Simulation summary

We ran r2SCAN+rVV10 shifted to the HSE06 gap on CmOBr (space group P4/nmm) and found that its n∞ is 2.10, its high-frequency dielectric constant is 4.39, its RI at 589 nm is 2.14, its double refraction at long wavelengths is 0.069, its 589 nm birefringence is 0.074 and its νd is 37.
When thortveitite-type Mn2P2O7 (space group C2/m) is calculated with r2SCAN+U shifted to the HSE06 gap, the n∞ is 1.69, the high-frequency dielectric constant is 2.85, the RI at 589 nm is 1.70, the double refraction at long wavelengths is 0.023, the 589 nm birefringence is 0.024 and the νd is 67. Experimentally, it has a refractive index of 1.695 (at 589 nm).
We ran r2SCAN+U shifted to the HSE06 gap on BaSr₂CoO₅ (space group I4/mcm) and found that its n∞ is 2.14, its high-frequency dielectric constant is 4.58, its RI at 589 nm is 2.51, its double refraction at long wavelengths is 0.166, its 589 nm birefringence is 0.333 and its direct-transition absorption onset at α = 1 × 10⁴ cm⁻¹ is 1.89 eV.
When Y(SeO₃)F (space group P2₁/c) is calculated with r2SCAN shifted to the HSE06 gap, the n∞ is 1.84, the high-frequency dielectric constant is 3.39, the RI at 589 nm is 1.87, the double refraction at long wavelengths is 0.155, the 589 nm birefringence is 0.164 and the νd is 44.
When CaGeBr (space group R-3m) is calculated with r2SCAN+rVV10 shifted to the HSE06 gap, the n∞ is 2.85, the high-frequency dielectric constant is 8.12, the RI at 589 nm is 3.42, the double refraction at long wavelengths is 0.489, the 589 nm birefringence is 0.960 and the direct-transition absorption onset at α = 1 × 10⁴ cm⁻¹ is 1.62 eV.
When Ca₂P₂S₆ (space group R-3) is calculated with r2SCAN+rVV10 shifted to the HSE06 gap, the n∞ is 2.21, the high-frequency dielectric constant is 4.87, the RI at 589 nm is 2.29, the double refraction at long wavelengths is 0.194, the 589 nm birefringence is 0.218 and the νd is 20.
We ran r2SCAN+U shifted to the HSE06 gap on Ba₂Sm₂Fe₄O₁₁ (space group Cmmm) and found that its n∞ is 2.20, its high-frequency dielectric constant is 4.83, its RI at 589 nm is 2.28, its double refraction at long wavelengths is 0.026, its 589 nm birefringence is 0.029 and its νd is 18.
We ran r2SCAN+rVV10 shifted to the HSE06 gap on CsAlH (space group R-3m) and found that its n∞ is 3.82, its high-frequency dielectric constant is 14.6, its RI at 589 nm is 2.63, its double refraction at long wavelengths is 1.804, its 589 nm birefringence is 0.107 and its direct-transition absorption onset at α = 1 × 10⁴ cm⁻¹ is 0.42 eV.
When NHS7 (space group Pnma) is calculated with r2SCAN+rVV10 shifted to the HSE06 gap, the n∞ is 2.17, the high-frequency dielectric constant is 4.73, the RI at 589 nm is 2.27, the double refraction at long wavelengths is 0.377, the 589 nm birefringence is 0.438 and the νd is 17.
When La₃O₄At (space group P4/mmm) is calculated with r2SCAN shifted to the HSE06 gap+SOC, the n∞ is 2.13, the high-frequency dielectric constant is 4.55, the RI at 589 nm is 2.21, the double refraction at long wavelengths is 0.120, the 589 nm birefringence is 0.145 and the νd is 21.
When CsAg₂VO₄ (space group I-42m) is calculated with r2SCAN shifted to the HSE06 gap, the n∞ is 2.06, the high-frequency dielectric constant is 4.23, the RI at 589 nm is 2.13, the double refraction at long wavelengths is 0.006, the 589 nm birefringence is 0.018 and the νd is 18.
When Na₂TlUCl₆ (space group R3) is calculated with r2SCAN+U shifted to the HSE06 gap, the n∞ is 1.75, the high-frequency dielectric constant is 3.08, the RI at 589 nm is 1.80, the double refraction at long wavelengths is 0.011, the 589 nm birefringence is 0.011 and the νd is 20.
We ran r2SCAN shifted to the HSE06 gap on Sr₃W₂O₉ (space group C2/c) and found that its n∞ is 2.11, its high-frequency dielectric constant is 4.43, its RI at 589 nm is 2.16, its double refraction at long wavelengths is 0.104, its 589 nm birefringence is 0.113 and its νd is 27.
We ran r2SCAN shifted to the HSE06 gap on Pt2Cm2O7 (space group Fd-3m) and found that its n∞ is 2.50, its high-frequency dielectric constant is 6.27, its RI at 589 nm is 2.64, its direct-transition absorption onset at α = 1 × 10⁴ cm⁻¹ is 2.90 eV, its calculated optical absorption onset relative to Eg is 0.41 eV and its direct-transition absorption onset at α = 10 × 10⁴ cm⁻¹ is 3.41 eV.
When Cs2PuO3 (space group Cmc21) is calculated with r2SCAN shifted to the HSE06 gap, the n∞ is 1.84, the high-frequency dielectric constant is 3.39, the RI at 589 nm is 1.88, the double refraction at long wavelengths is 0.098, the 589 nm birefringence is 0.118 and the νd is 28.
We ran r2SCAN+U shifted to the HSE06 gap on K₃UCl₆ (space group P2₁/c) and found that its n∞ is 1.64, its high-frequency dielectric constant is 2.69, its RI at 589 nm is 1.68, its double refraction at long wavelengths is 0.008, its 589 nm birefringence is 0.009 and its νd is 19.
When Ag₂FeGeSe₄ (space group Pmn2₁) is calculated with r2SCAN shifted to the HSE06 gap, the n∞ is 2.88, the high-frequency dielectric constant is 8.28, the RI at 589 nm is 3.24, the double refraction at long wavelengths is 0.113, the 589 nm birefringence is 0.419 and the direct-transition absorption onset at α = 1 × 10⁴ cm⁻¹ is 1.41 eV.
We ran r2SCAN+U+rVV10 shifted to the HSE06 gap on Tl2Ni(H2P2O7)2·2H2O (space group P-1) and found that its n∞ is 1.67, its high-frequency dielectric constant is 2.80, its RI at 589 nm is 1.69, its double refraction at long wavelengths is 0.034, its 589 nm birefringence is 0.034 and its νd is 52.
When Na₂CoSe₂ (space group Ibam) is calculated with r2SCAN shifted to the HSE06 gap, the n∞ is 2.12, the high-frequency dielectric constant is 4.50, the RI at 589 nm is 2.24, the double refraction at long wavelengths is 0.163, the 589 nm birefringence is 0.216 and the νd is 11.
When RbCuInF₆ (space group Imma) is calculated with r2SCAN shifted to the HSE06 gap, the n∞ is 1.42, the high-frequency dielectric constant is 2.01, the RI at 589 nm is 1.43, the double refraction at long wavelengths is 0.051, the 589 nm birefringence is 0.055 and the νd is 70.
We ran r2SCAN+rVV10 shifted to the HSE06 gap on C₁₄H₁₂O₈SZn (space group P2/c) and found that its n∞ is 1.79, its high-frequency dielectric constant is 3.20, its RI at 589 nm is 1.84, its double refraction at long wavelengths is 0.155, its 589 nm birefringence is 0.168 and its νd is 21.
When BeSeO₄·4H₂O (space group Cmce) is calculated with r2SCAN+rVV10 shifted to the HSE06 gap, the n∞ is 1.51, the high-frequency dielectric constant is 2.29, the RI at 589 nm is 1.52, the double refraction at long wavelengths is 0.027, the 589 nm birefringence is 0.027 and the νd is 66. In experiments on BeSeO4(H2O)4 (orthorhombic), the refractive index is 1.5007 (single crystal, at 589 nm, middle principal value).
When Ca₂V₃O₈ (space group P6₃) is calculated with r2SCAN+U shifted to the HSE06 gap, the n∞ is 2.09, the high-frequency dielectric constant is 4.37, the RI at 589 nm is 2.17, the double refraction at long wavelengths is 0.182, the 589 nm birefringence is 0.218 and the νd is 18.
We ran r2SCAN+U shifted to the HSE06 gap on CeAmZr₂O₇ (space group Imma) and found that its n∞ is 2.05, its high-frequency dielectric constant is 4.21, its RI at 589 nm is 2.14, its double refraction at long wavelengths is 0.016, its 589 nm birefringence is 0.006 and its direct-transition absorption onset at α = 1 × 10⁴ cm⁻¹ is 2.49 eV.